DFT results

Si: the Si(001) surface with 1 B, 1 P and 1 H added, and 1 Si removed, structure c95707 by r2SCAN → E − E_initial -0.25 eV